Computed values

With RPBE//rev-vdW-DF2, we obtain for the reaction HCl* → Cl* + H* on Si-terminated TiSi(210) (axes b < c < a) (remark: the saddle is mainly another motion than the bond's breaking) an activation barrier from the adsorbed reactant of 0.00 eV and an energy of the transition state relative to the gas-phase reactant of -0.07 eV.
With RPBE//rev-vdW-DF2, we obtain for the CH$_{3}$NCCH$_{2}$* → CH$_{3}$NC* + CH$_{2}$* reaction on silicon-terminated MnP-type RhSi(011) (axes b < a < c) an activation barrier from the adsorbed reactant of 1.40 eV and an energy of the transition state relative to the gas-phase reactant of 0.16 eV.
Calculations on the dissociation of adsorbed SiCl into adsorbed Cl and adsorbed Si on the Si-terminated TaSi$_{2}$(10-12) surface with r2SCAN+rVV10//rev-vdW-DF2 (remark: the same calculation in rev-vdW-DF2 missed its lab check; DFT didn't follow the whole path) yield an activation barrier from the adsorbed reactant of 0.84 eV.
Calculations on the reaction BN* → B* + N* on Ir(111) with rev-vdW-DF2 (remark: this method missed its lab check) yield an activation barrier from the adsorbed reactant of 1.07 eV.
Calculations on the elementary step CH$_{3}$N* + * → CH$_{3}$* + N* on Cu(111) with r2SCAN+rVV10//rev-vdW-DF2 (remark: the same calculation in rev-vdW-DF2 missed its lab check) yield an activation barrier from the adsorbed reactant of 2.15 eV.
With RPBE//rev-vdW-DF2, we obtain for the elementary step AlH$_{2}$* + * → AlH* + H* on W(110) an activation barrier from the adsorbed reactant of 0.09 eV.
With rev-vdW-DF2, we obtain for decomposition of adsorbed COH to adsorbed OH and adsorbed atomic carbon on Si-terminated NbSi$_{2}$(10-12) (remark: this method missed its lab check) an activation barrier from the adsorbed reactant of 0.61 eV.
Calculations on the reaction Mo(NH)(CO)2* → Mo(NH)(CO)* + CO* on Mo/N-terminated β-Mo2N(001) with r2SCAN+rVV10//rev-vdW-DF2 (remark: the same calculation in rev-vdW-DF2 missed its lab check) yield an activation barrier from the adsorbed reactant of 0.60 eV.
With r2SCAN+rVV10//rev-vdW-DF2, we obtain for the reaction Mo(CH3)Cl3* → MoCl3* + CH3* on Mo(110) (remark: the same calculation in rev-vdW-DF2 missed its lab check; a bond is so stretched that an adsorbate may be little more than its pieces; further bonds break past the saddle; the top lies below the separated reactants or products) an activation barrier from the adsorbed reactant of 0.10 eV.
Calculations on the reaction SiBr2Cl* → SiBrCl* + Br* on Si-terminated tetragonal MoSi2(112) with r2SCAN+rVV10//rev-vdW-DF2 (remark: the same calculation in rev-vdW-DF2 missed its lab check) yield an activation barrier from the adsorbed reactant of 0.18 eV.
Calculations on cyclo[C(CH$_{2}$)CHCHCHCH]_ads → cyclo[C(CH)CHCHCHCH]_ads + H_ads at the rhodium (211) surface with r2SCAN+rVV10//rev-vdW-DF2 (remark: the same calculation in rev-vdW-DF2 missed its lab check; the slab's lower magnetic state isn't used) yield an activation barrier from the adsorbed reactant of 0.75 eV and an energy of the transition state relative to the gas-phase reactant of -3.44 eV.
Calculations on the elementary step CH$_{3}$CH(CH)NC(CH$_{3}$)O* + * → CH$_{3}$CH(C)NC(CH$_{3}$)O* + H* on Co(0001) with rev-vdW-DF2 (remark: this method missed its lab check) yield an activation barrier from the adsorbed reactant of 0.42 eV.
With optB88-vdW//rev-vdW-DF2, we obtain for the reaction CHNH* → CH* + NH* on Al-terminated RuAl(100) (remark: the same calculation in rev-vdW-DF2 missed its lab check) an activation barrier from the adsorbed reactant of 1.28 eV.
Calculations on the reaction Ta(HBr)(NH2)Br2* → Ta(NH2)Br2* + HBr* on N-terminated ε-TaN(10-11) with RPBE//rev-vdW-DF2 (remark: only an estimate, as no saddle converged; the top lies below the separated reactants or products) yield an activation barrier from the adsorbed reactant of -0.22 eV.
Calculations on the reaction Al(CH3CH(CH2)CH3)3* → Al(CH3CH(CH2)CH3)2* + CH3CH(CH2)CH3* on Al-terminated Al3Ti(110) with r2SCAN+rVV10//rev-vdW-DF2 (remark: the same calculation in rev-vdW-DF2 missed its lab check) yield an activation barrier from the adsorbed reactant of 0.06 eV and an energy of the transition state relative to the gas-phase reactant of -1.09 eV.
Calculations on the reaction Ir(CH2CHCH2)(CO)* → Ir(CO)* + CH2CHCH2* on Al/Ir-terminated IrAl(110) with RPBE//rev-vdW-DF2 yield an activation barrier from the adsorbed reactant of 1.33 eV.
Calculations on the reaction SiHCl* → SiCl* + H* on Si-terminated Mo3Si(110) with r2SCAN+rVV10//rev-vdW-DF2 (remark: the same calculation in rev-vdW-DF2 missed its lab check; the top lies below the separated reactants or products) yield an activation barrier from the adsorbed reactant of 0.16 eV.
Calculations on the reaction Al(C2H5)2(EtCp)* → Al(C2H5)(EtCp)* + C2H5* on Al/Ni-terminated NiAl(110) with RPBE//rev-vdW-DF2 (remark: a bond is so stretched that an adsorbate may be little more than its pieces; the path may not begin at the reactant's pose; the reactant is unbound in this method, so this means little) yield an activation barrier from the adsorbed reactant of 0.15 eV.
Calculations on F atom transfer from adsorbed SiCl$_{2}$F$_{2}$ to the Si-terminated Mo$_{5}$Si$_{3}$(110) surface, leaving SiCl$_{2}$F* with RPBE//rev-vdW-DF2 (remark: the reactant is unbound in this method, so this means little) yield an activation barrier from the adsorbed reactant of 1.19 eV.
Calculations on the reaction Al(CH3CH(CH2)CH3)2Br* → Al(CH3CH(CH2)CH3)Br* + CH3CH(CH2)CH3* on Al/Sc-terminated Al3Sc(111) with optB88-vdW//rev-vdW-DF2 (remark: the same calculation in rev-vdW-DF2 missed its lab check) yield an activation barrier from the adsorbed reactant of 0.64 eV and an energy of the transition state relative to the gas-phase reactant of -1.40 eV.
With optB88-vdW//rev-vdW-DF2, we obtain for the reaction Ru(chd)(CO)3* → Ru(chd)(CO)2* + CO* on Ru(0001) precovered with 3.8 NH per nm² (1.59 nm² cell, chd: 1,3-cyclohexadiene) (remark: the same calculation in rev-vdW-DF2 missed its lab check on clean surfaces' barriers) an activation barrier from the adsorbed reactant of 0.05 eV, an energy of the transition state relative to the gas-phase reactant of -2.95 eV and an energy of the transition state less that on the clean surface, both relative to the gas of 0.39 eV.
With r2SCAN+rVV10//rev-vdW-DF2, we obtain for the elementary step CHCCHCCH* → CHCCH* + CHC* on Si-terminated PtSi(011) (b < a < c setting) (remark: the same calculation in rev-vdW-DF2 missed its lab check; a much lower path may exist) an activation barrier from the adsorbed reactant of 2.34 eV.
Calculations on SiH$_{3}$OC(CH$_{3}$)(CHC(CH$_{3}$)(O))* → acac* + SiH$_{3}$* on Ni(111) (acac: acetylacetonate) with rev-vdW-DF2 (remark: this method missed its lab check; a lower, chelated state may have been missed; the path may rise further; it probably has a faster way to split; only an estimate, as no saddle converged) yield an activation barrier from the adsorbed reactant of 0.20 eV.
Calculations on TiI₄* dissociation into TiI₃* and I* on the Si-terminated C49-TiSi₂(021) surface (a < c < b) with optB88-vdW//rev-vdW-DF2 (remark: the same calculation in rev-vdW-DF2 missed its lab check; the surface itself rearranges; the saddle has no imaginary mode on a rigid slab; it probably has a faster way to split) yield an activation barrier from the adsorbed reactant of 0.13 eV.